Simulation summary

CaPtIn5 (space group P4/mmm, #123) | DFT-r2SCAN | elastic constant (C11) 115 GPa | elastic constant (C12) 32.1 GPa | elastic constant (C13) 42.0 GPa | elastic constant (C33) 95.9 GPa | elastic constant (C44) 21.5 GPa | elastic constant (C66) 25.8 GPa